Relaxed structures from a DFT study of these cases:
- the sublimation Al2(C4H11OSi)2(CH2SiMe3)4(s) → Al2(C4H11OSi)2(CH2SiMe3)4(g) (C4H11OSi has SMILES C[Si](C)(C)C[O-], CH2SiMe3 has SMILES C[Si](C)(C)[CH2-]); molecular crystal, hypothetical packing copied from the Ga analogue
- the sublimation 1/2 Al2(C4H11OSi)2(CH2SiMe3)4(s) → AlC12H33OSi3(g) (C4H11OSi has SMILES C[Si](C)(C)C[O-], CH2SiMe3 has SMILES C[Si](C)(C)[CH2-]); molecular crystal, hypothetical packing copied from the Ga analogue
- gaseous Al2(C4H11OSi)2(CH2SiMe3)4 in the saturated vapor over solid Al2(C4H11OSi)2(CH2SiMe3)4 (C4H11OSi has SMILES C[Si](C)(C)C[O-], CH2SiMe3 has SMILES C[Si](C)(C)[CH2-]); molecular crystal, hypothetical packing copied from the Ga analogue
- gaseous AlC12H33OSi3 in the saturated vapor over solid Al2(C4H11OSi)2(CH2SiMe3)4 (C4H11OSi has SMILES C[Si](C)(C)C[O-], CH2SiMe3 has SMILES C[Si](C)(C)[CH2-]); molecular crystal, hypothetical packing copied from the Ga analogue
- gaseous Al2(C4H11OSi)2(CH2SiMe3)4 (C4H11OSi has SMILES C[Si](C)(C)C[O-], CH2SiMe3 has SMILES C[Si](C)(C)[CH2-]); hypothetical packing copied from the Ga analogue
- gaseous AlC12H33OSi3, the monomer of Al2(C4H11OSi)2(CH2SiMe3)4 (C4H11OSi has SMILES C[Si](C)(C)C[O-], CH2SiMe3 has SMILES C[Si](C)(C)[CH2-]); hypothetical packing copied from the Ga analogue

They can include metastable forms, forms that only their symmetry keeps from distorting, and reference structures, such as a clean host or a free molecule. Many lattices were held, and may come from another functional.

The crystal (AlC12H33OSi3), relaxed in rev-vdW-DF2 with the lattice free:
{"group": "P-1", "cell": {"a": 12.069, "b": 12.5, "c": 13.831, "alpha": 103.38, "beta": 104.11, "gamma": 91.06}, "sites": [["Al", "2i", 0.0354, 0.3939, 0.5068], ["Al", "2i", 0.4483, 0.0153, 0.083], ["C", "2i", 0.0532, 0.4699, 0.3263], ["C", "2i", 0.0557, 0.7368, 0.5912], ["C", "2i", 0.08, 0.8073, 0.0428], ["C", "2i", 0.0872, 0.7176, 0.3121], ["C", "2i", 0.0877, 0.5165, 0.1346], ["C", "2i", 0.0892, 0.1643, 0.2576], ["C", "2i", 0.1051, 0.9774, 0.7201], ["C", "2i", 0.112, 0.0852, 0.4564], ["C", "2i", 0.1686, 0.379, 0.6163], ["C", "2i", 0.216, 0.3223, 0.9042], ["C", "2i", 0.2371, 0.7453, 0.8973], ["C", "2i", 0.2811, 0.2593, 0.1121], ["C", "2i", 0.2848, 0.9674, 0.0589], ["C", "2i", 0.29, 0.5724, 0.3324], ["C", "2i", 0.3246, 0.7469, 0.1246], ["C", "2i", 0.3275, 0.5851, 0.6369], ["C", "2i", 0.3587, 0.3618, 0.4993], ["C", "2i", 0.3727, 0.14, 0.9228], ["C", "2i", 0.3746, 0.0496, 0.3455], ["C", "2i", 0.3837, 0.8436, 0.5413], ["C", "2i", 0.4188, 0.0864, 0.6575], ["C", "2i", 0.4203, 0.3996, 0.7344], ["C", "2i", 0.4578, 0.9056, 0.7798], ["C", "2i", 0.4626, 0.3773, 0.0446], ["H", "2i", 0.0034, 0.4721, 0.8963], ["H", "2i", 0.006, 0.2782, 0.7142], ["H", "2i", 0.024, 0.8503, 0.9908], ["H", "2i", 0.0336, 0.2002, 0.1992], ["H", "2i", 0.0363, 0.5491, 0.7211], ["H", "2i", 0.0443, 0.7208, 0.0234], ["H", "2i", 0.0686, 0.0535, 0.7532], ["H", "2i", 0.0722, 0.0807, 0.5194], ["H", "2i", 0.0746, 0.846, 0.1217], ["H", "2i", 0.0948, 0.3918, 0.3122], ["H", "2i", 0.0989, 0.4276, 0.1127], ["H", "2i", 0.1123, 0.7095, 0.6555], ["H", "2i", 0.1143, 0.7549, 0.3953], ["H", "2i", 0.1149, 0.7652, 0.5506], ["H", "2i", 0.1169, 0.0869, 0.2167], ["H", "2i", 0.1295, 0.7693, 0.2746], ["H", "2i", 0.1358, 0.2696, 0.8864], ["H", "2i", 0.1361, 0.0019, 0.4254], ["H", "2i", 0.1378, 0.559, 0.0958], ["H", "2i", 0.153, 0.4209, 0.6912], ["H", "2i", 0.1569, 0.9979, 0.6703], ["H", "2i", 0.1638, 0.9516, 0.7839], ["H", "2i", 0.1666, 0.2213, 0.2946], ["H", "2i", 0.1708, 0.2905, 0.6167], ["H", "2i", 0.1752, 0.7761, 0.839], ["H", "2i", 0.1917, 0.1396, 0.49], ["H", "2i", 0.1983, 0.4077, 0.9365], ["H", "2i", 0.201, 0.2056, 0.0889], ["H", "2i", 0.2165, 0.6555, 0.8824], ["H", "2i", 0.2349, 0.9987, 0.9939], ["H", "2i", 0.239, 0.3206, 0.8315], ["H", "2i", 0.2574, 0.0125, 0.127], ["H", "2i", 0.2639, 0.3412, 0.1539], ["H", "2i", 0.2683, 0.6109, 0.5736], ["H", "2i", 0.2928, 0.8374, 0.5429], ["H", "2i", 0.2959, 0.0817, 0.8871], ["H", "2i", 0.2973, 0.6581, 0.1056], ["H", "2i", 0.2983, 0.3753, 0.4299], ["H", "2i", 0.3074, 0.6283, 0.709], ["H", "2i", 0.3117, 0.5909, 0.417], ["H", "2i", 0.3214, 0.7822, 0.2047], ["H", "2i", 0.3217, 0.4918, 0.3047], ["H", "2i", 0.3229, 0.7581, 0.8851], ["H", "2i", 0.323, 0.9802, 0.286], ["H", "2i", 0.3288, 0.0911, 0.6616], ["H", "2i", 0.3353, 0.1259, 0.3334], ["H", "2i", 0.3373, 0.6356, 0.311], ["H", "2i", 0.3444, 0.226, 0.1672], ["H", "2i", 0.3607, 0.272, 0.4911], ["H", "2i", 0.3663, 0.0394, 0.4205], ["H", "2i", 0.3663, 0.9057, 0.7815], ["H", "2i", 0.3878, 0.8679, 0.4704], ["H", "2i", 0.3941, 0.4356, 0.8053], ["H", "2i", 0.4021, 0.1584, 0.8583], ["H", "2i", 0.4146, 0.7606, 0.5364], ["H", "2i", 0.415, 0.7531, 0.1219], ["H", "2i", 0.4155, 0.615, 0.6404], ["H", "2i", 0.4214, 0.31, 0.726], ["H", "2i", 0.4253, 0.1095, 0.5867], ["H", "2i", 0.4381, 0.4596, 0.0775], ["H", "2i", 0.4449, 0.3943, 0.5005], ["H", "2i", 0.4712, 0.6454, 0.8947], ["H", "2i", 0.472, 0.1495, 0.7224], ["H", "2i", 0.4769, 0.8177, 0.7696], ["H", "2i", 0.4916, 0.5666, 0.2556], ["H", "2i", 0.4986, 0.6159, 0.0182], ["O", "2i", 0.053, 0.5002, 0.4347], ["O", "2i", 0.4628, 0.0854, 0.9803], ["Si", "2i", 0.0105, 0.1368, 0.353], ["Si", "2i", 0.1314, 0.5728, 0.2783], ["Si", "2i", 0.2328, 0.8189, 0.0316], ["Si", "2i", 0.3165, 0.431, 0.6203], ["Si", "2i", 0.3339, 0.2755, 0.9986], ["Si", "2i", 0.4707, 0.9455, 0.6602]]}

A free molecule (2 Al, 24 C, 66 H, 2 O and 6 Si atoms), relaxed in rev-vdW-DF2:
100
pbc="F F F"
H -2.369 3.661 3.609
H -2.574 2.419 2.353
H -1.967 4.032 1.915
H -0.644 1.726 5.261
H -0.811 0.453 4.036
H 0.807 0.957 4.572
H 0.515 4.522 4.54
H 1.938 3.782 3.774
H 0.918 4.913 2.853
H 2.369 -3.661 -3.609
H 2.574 -2.419 -2.353
H 1.967 -4.032 -1.915
H 0.644 -1.726 -5.261
H 0.811 -0.453 -4.036
H -0.807 -0.957 -4.572
H -0.515 -4.522 -4.54
H -1.938 -3.782 -3.774
H -0.918 -4.913 -2.853
H -5.123 -2.409 2.015
H -4.648 -1.835 3.628
H -4.856 -3.579 3.331
H -2.095 -4.054 4.456
H -1.682 -2.337 4.665
H -0.622 -3.397 3.707
H -3.029 -3.973 0.228
H -2.937 -5.107 1.594
H -1.448 -4.404 0.932
H 0.971 -3.917 0.297
H 0.926 -4.573 1.952
H 2.309 -4.924 0.892
H 4.287 -3.909 2.989
H 2.928 -3.584 4.093
H 4.095 -2.295 3.717
H 4.222 -1.088 0.896
H 3.018 -1.495 -0.346
H 4.285 -2.671 0.087
H 5.123 2.409 -2.015
H 4.648 1.835 -3.628
H 4.856 3.579 -3.331
H 2.095 4.054 -4.456
H 1.682 2.337 -4.665
H 0.622 3.397 -3.707
H 3.029 3.973 -0.228
H 2.937 5.107 -1.594
H 1.448 4.404 -0.932
H -0.971 3.917 -0.297
H -0.926 4.573 -1.952
H -2.309 4.924 -0.892
H -4.287 3.909 -2.989
H -2.928 3.584 -4.093
H -4.095 2.295 -3.717
H -4.222 1.088 -0.896
H -3.018 1.495 0.346
H -4.285 2.671 -0.087
H 1.705 1.747 1.639
H 0.779 2.954 0.748
H -1.705 -1.747 -1.639
H -0.779 -2.954 -0.748
H -2.393 -0.349 2.375
H -2.728 -0.94 0.752
H 0.811 -1.59 3.321
H 1.862 -0.385 2.577
H 2.393 0.349 -2.375
H 2.728 0.94 -0.752
H -0.811 1.59 -3.321
H -1.862 0.385 -2.577
O -0.008 1.031 0.661
O 0.008 -1.031 -0.661
C -1.929 3.247 2.686
C -0.204 1.322 4.334
C 0.899 4.101 3.597
C 1.929 -3.247 -2.686
C 0.204 -1.322 -4.334
C -0.899 -4.101 -3.597
C -4.491 -2.638 2.889
C -1.674 -3.173 3.945
C -2.501 -4.186 1.172
C 1.587 -4.142 1.182
C 3.546 -3.15 3.289
C 3.603 -1.906 0.491
C 4.491 2.638 -2.889
C 1.674 3.173 -3.945
C 2.501 4.186 -1.172
C -1.587 4.142 -1.182
C -3.546 3.15 -3.289
C -3.603 1.906 -0.491
C 0.672 2.078 1.412
C -0.672 -2.078 -1.412
C -2.105 -1.138 1.647
C 1.258 -1.288 2.354
C 2.105 1.138 -1.647
C -1.258 1.288 -2.354
Si -0.176 2.667 3.02
Si 0.176 -2.667 -3.02
Si -2.672 -2.758 2.397
Si 2.478 -2.607 1.831
Si 2.672 2.758 -2.397
Si -2.478 2.607 -1.831
Al -0.229 -0.757 1.175
Al 0.229 0.757 -1.175

A free molecule (2 Al, 24 C, 66 H, 2 O and 6 Si atoms), relaxed in rev-vdW-DF2:
100
pbc="F F F"
H -2.673 3.321 3.617
H -2.665 2.121 2.305
H -2.335 3.831 1.945
H -0.561 1.774 5.272
H -0.602 0.472 4.067
H 0.949 1.217 4.511
H 0.066 4.7 4.49
H 1.577 4.191 3.706
H 0.372 5.132 2.793
H 1.177 -1.918 -4.931
H 0.06 -0.627 -4.43
H 1.573 -0.9 -3.533
H -2.126 -4.139 -3.219
H -1.24 -3.991 -4.752
H -2.294 -2.666 -4.207
H 1.509 -4.488 -3.35
H 0.613 -4.775 -1.84
H 1.941 -3.591 -1.877
H -4.942 -2.315 2.503
H -4.3 -1.709 4.045
H -4.542 -3.457 3.809
H -1.649 -3.946 4.624
H -1.313 -2.211 4.811
H -0.28 -3.207 3.762
H -3.101 -3.916 0.56
H -2.794 -5.035 1.906
H -1.427 -4.317 1.032
H 3.27 -3.297 3.936
H 4.422 -2.126 3.255
H 4.443 -3.818 2.701
H 4.126 -2.913 -0.245
H 4.159 -1.216 0.292
H 2.817 -1.793 -0.713
H 0.982 -4.449 2.193
H 2.153 -4.918 0.941
H 0.761 -3.903 0.513
H 5.009 3.03 -1.101
H 5.312 1.979 -2.502
H 5.126 3.735 -2.731
H 2.915 3.246 -4.812
H 3.074 1.487 -4.604
H 1.483 2.259 -4.439
H 2.235 4.39 -0.729
H 2.388 5.081 -2.358
H 0.941 4.144 -1.927
H -3.845 0.548 -1.204
H -2.941 1.234 0.167
H -4.415 2.04 -0.424
H -2.849 4.679 -0.753
H -1.305 3.961 -0.24
H -1.426 4.783 -1.812
H -3.896 2.032 -3.939
H -4.427 3.528 -3.135
H -2.974 3.536 -4.164
H 1.626 2.033 1.617
H 0.579 3.141 0.723
H -1.817 -1.283 -1.723
H -1.237 -2.619 -0.728
H -2.23 -0.261 2.513
H -2.677 -0.913 0.944
H 1.124 -1.326 3.238
H 2.105 -0.235 2.257
H 2.723 0.243 -1.919
H 2.76 1.154 -0.418
H -0.418 2.139 -3.213
H -1.35 0.659 -3.039
O -0.007 1.148 0.638
O -0.032 -0.918 -0.684
C -2.169 3.029 2.681
C -0.116 1.425 4.325
C 0.497 4.335 3.544
C 0.745 -1.404 -4.056
C -1.58 -3.432 -3.865
C 1.096 -3.998 -2.453
C -4.222 -2.527 3.31
C -1.319 -3.043 4.087
C -2.437 -4.112 1.419
C 3.783 -2.99 3.01
C 3.497 -2.077 0.105
C 1.513 -4.093 1.296
C 4.755 2.867 -2.161
C 2.556 2.384 -4.226
C 2.033 4.201 -1.797
C -3.512 1.491 -0.738
C -1.963 4.127 -1.107
C -3.54 2.942 -3.428
C 0.565 2.257 1.387
C -0.901 -1.829 -1.424
C -1.98 -1.067 1.791
C 1.449 -1.127 2.199
C 2.295 1.137 -1.425
C -0.966 1.529 -2.469
Si -0.341 2.741 2.999
Si -0.122 -2.661 -2.959
Si -2.465 -2.667 2.635
Si 2.541 -2.551 1.659
Si 2.897 2.627 -2.386
Si -2.471 2.508 -1.934
Al -0.159 -0.646 1.165
Al 0.359 0.85 -1.175

A free molecule (1 Al, 12 C, 33 H, 1 O and 3 Si atoms), relaxed in rev-vdW-DF2:
50
pbc="F F F"
H 0.52 -1.777 -3.649
H 0.381 -1.673 -1.879
H -0.492 -0.512 -2.913
H 3.63 -1.677 -3.334
H 3.504 -1.474 -1.57
H 4.403 -0.284 -2.54
H 2.167 0.456 -5.208
H 2.879 1.803 -4.295
H 1.112 1.684 -4.476
H -2.614 4.613 -0.038
H -3.122 4.455 1.659
H -4.16 3.823 0.358
H -4.193 1.037 1.725
H -3.145 1.639 3.03
H -2.679 0.191 2.11
H -1.721 2.079 -1.654
H -3.298 1.351 -1.275
H -1.803 0.469 -0.902
H -1.106 -1.666 0.069
H -2.119 -2.042 1.487
H -1.372 -3.353 0.549
H -0.108 -4.514 3.117
H -0.837 -3.203 4.074
H 0.915 -3.497 4.159
H 2.722 -2.882 1.692
H 2.029 -2.1 0.252
H 1.672 -3.818 0.6
H 2.672 1.886 -1.19
H 0.92 1.967 -1.45
H -0.461 2.899 2.381
H 0.038 3.248 0.708
H -0.166 -0.286 3.447
H 1.575 -0.531 3.216
O 1.574 0.517 -0.06
Al 0.606 0.848 1.32
C 0.448 -1.076 -2.802
C 3.513 -0.934 -2.529
C 2.032 1.098 -4.323
C -3.113 3.945 0.683
C -3.143 1.186 2.025
C -2.264 1.471 -0.912
C -1.207 -2.336 0.941
C 0.047 -3.485 3.48
C 1.824 -2.825 1.055
C 1.759 1.26 -1.274
C -0.45 2.493 1.352
C 0.6 -0.54 2.69
Si 1.939 0.07 -2.747
Si -2.232 2.283 0.791
Si 0.321 -2.287 2.05

A free molecule (1 Al, 12 C, 33 H, 1 O and 3 Si atoms), relaxed in rev-vdW-DF2:
50
pbc="F F F"
H 3.3 -1.818 -1.617
H 2.392 -0.602 -0.689
H 1.774 -2.269 -0.82
H 3.276 0.144 -4.052
H 2.278 1.325 -3.169
H 1.731 0.695 -4.741
H 2.146 -2.823 -4.405
H 0.578 -2.204 -4.968
H 0.653 -3.296 -3.564
H -4.282 -3.075 0.672
H -4.94 -2.032 1.954
H -3.873 -3.394 2.375
H -2.017 -1.468 3.93
H -3.041 -0.076 3.509
H -1.301 -0.045 3.143
H -1.237 -2.947 -0.05
H -0.868 -3.31 1.651
H -0.145 -1.888 0.871
H 1.36 -0.005 1.448
H 0.989 0.601 3.083
H 2.627 0.772 2.416
H 0.907 3.65 3.657
H 1.249 4.823 2.365
H 2.559 3.807 3.012
H 1.953 3.819 -0.508
H 1.885 2.081 -0.885
H 3.218 2.732 0.114
H -0.927 -0.019 -3.344
H -0.999 -1.234 -2.056
H -3.69 0.531 0.606
H -3.197 -0.554 -0.716
H -1.341 2.576 1.885
H -0.901 3.486 0.429
O -0.31 0.676 -1.475
Al -1.31 1.044 -0.128
C 2.287 -1.462 -1.369
C 2.241 0.425 -3.803
C 1.162 -2.459 -4.069
C -4.047 -2.595 1.636
C -2.193 -0.692 3.168
C -1.065 -2.492 0.94
C 1.555 0.814 2.161
C 1.491 3.815 2.737
C 2.14 2.811 -0.101
C -0.397 -0.383 -2.44
C -2.859 -0.095 0.232
C -0.716 2.54 0.974
Si 1.345 -0.975 -2.922
Si -2.55 -1.462 1.484
Si 1.107 2.502 1.44
